Computed values

Within HSE06 with spin-orbit coupling, Ba2Bi2O2Te3 (C2/m) is found to have a ΔEg (smallest vertical gap minus band gap, HSE06 with SOC) of 0.00 eV and a HSE06 band gap reduction due to spin-orbit coupling of 0.70 eV.
Within HSE06 with spin-orbit coupling, Cu2MgIn2S5 (Cm) is found to have a ΔEg (smallest vertical gap minus band gap, HSE06 with SOC) of 0.00 eV and a HSE06 band gap reduction due to spin-orbit coupling of 0.00 eV.
PbPdO2 (Imma) was studied in HSE06 with spin-orbit coupling, where its ΔEg (smallest vertical gap minus band gap, HSE06 with SOC) equals 0.42 eV and its HSE06 band gap reduction due to spin-orbit coupling equals 0.02 eV.
erniggliite (Tl2SnAs2S6) was studied in HSE06 with spin-orbit coupling, where its ΔEg (smallest vertical gap minus band gap, HSE06 with SOC) equals 0.13 eV and its HSE06 band gap reduction due to spin-orbit coupling equals 0.03 eV.
Within HSE06 with spin-orbit coupling, AgInSiS4 (I-4) is found to have a ΔEg (smallest vertical gap minus band gap, HSE06 with SOC) of 0.33 eV and a HSE06 band gap reduction due to spin-orbit coupling of 0.00 eV.